DFT results

We ran r2SCAN+U+rVV10 on F5NaO2W in Fmm2, #42 and found that its formation energy is -2.40 eV/atom. We ran Meep, on r2SCAN+U with the gap of G0W0 from r2SCAN on O4RhV in Pnc2, #30 (gap: G0W0, wavelength: 365, period: 100, width: 30, height: 150) and found that its wire-grid extinction ratio at 365 nm is 13.5 dB and its wire-grid transmittance at 365 nm is 72 %. We ran r2SCAN on HfTi4B4C3 in P-3m1 and found that its bulk modulus is 251 GPa. We ran r2SCAN+U on O6TiV2 in Pmn2_1, #31 and found that its bulk modulus is 204 GPa. We ran r2SCAN on the (10-12) facet of BeGa4MgMn2Mo3O16 in P3m1, #156 (remark: may be polar) and found that its surface energy is 1.35 J/m2. When Au2CuNbTe4 in P-42m, #111 (temperature: 600, bands: hse06, carriers: electrons, doping: 19) is calculated with strained cells' levels (r2SCAN, without spin-orbit coupling), the electrons' deformation potential is 1.9 eV. We ran HSE06+D3 on GaSbTe4Zn4 in R3m, #160 and found that its net magnetic moment is 0.00 μB/atom. When InAsSe3 in C2/m is calculated with TASK, the calculated excess of the least direct gap over the band gap in TASK is 0.02 eV. We ran r2SCAN, for the best-conducting or the mean polarisation on BaCa4KNb8O24Sr2 in Pmmm, #47 and found that its energy of the lowest plasmon for the best-conducting or the mean polarisation is 2.08 eV. When AlPTe4 in P-42c, #112 is calculated with HSE06, the calculated least direct gap is 1.03 eV. We ran r2SCAN on Ni20P6Ti3 in Fm-3m, #225 and found that its shear modulus is 50 GPa and its Young's modulus is 140 GPa. When the (010) facet of PtSeSn in Pca2_1, #29 is calculated with r2SCAN, the ionization energy is 5.51 eV. We ran vdW-DF-cx on BiS in P-3m1, #164 and found that its net magnetic moment is 0.00 μB/atom. We ran r2SCAN on HfN5NbZn3 in P2_1, #4 and found that its density is 6.94 g/cm³, its energy above competing phases is 21 meV/atom and its cohesive energy is 4.94 eV/atom. When LiN in Pnma (temperature: 800) is calculated with PET-MAD, by classical dynamics at 300 K, the linear thermal expansion at 300 K in dynamics under a universal potential is 29.5 10⁻⁶/K. When Ga2AlO4 in C2/m (temperature: 300) is calculated with Boltzmann equation in r2SCAN, the mean lattice thermal conductivity at 300 K by the Boltzmann equation in r2SCAN is 20.13 W/(m K), the lattice thermal conductivity in r2SCAN at 300 K in the worst direction is 9.49 W/(m K), the ratio of the lattice thermal conductivity in r2SCAN at 300 K in the best direction to that in the worst is 3.4, the mean width of the phonons, as a share of their frequency, in r2SCAN at 300 K is 1.1 % and the share of the lattice thermal conductivity that is tunnelling between modes at 300 K by the Boltzmann equation in r2SCAN is 1.00 %.